Crystal & System & Method & Result \\
\hline
SiO$_2$ of zeolite framework type ATO at a temperature of 250 K and a pressure of 6 bar & 10% krypton in argon, pressure swing down to 0.02 bar & VASP (PBE-D3) & working capacity 0.410 mmol/g \\
cancrinite-type AlAsO$_4$ at 8 bar and 395 K & 10% SF$_6$/N$_2$ mixture, pressure swing down to 0.02 bar & VASP (PBE-D3) & working capacity 0.477 mmol/g; fraction released 74.5 % \\
cancrinite-type GaPO$_4$ at 8 bar and 365 K & 10% CF$_4$/N$_2$ mixture, pressure swing down to 0.02 bar & VASP (rev-vdW-DF2) & working capacity 0.348 mmol/g \\
cancrinite-type AlPO$_4$ at 8 bar and 380 K & 5% Cl$_2$/N$_2$ mixture, pressure swing down to 0.02 bar & VASP (PBE-D3) & working capacity 0.616 mmol/g \\
ATS-BPO$_4$ (470 K, 1 bar) & 10% SF$_6$/N$_2$ mixture, pressure swing down to 0.02 bar & our DFT code (PBE-D4) & working capacity 0.323 mmol/g; fraction released 64.3 % \\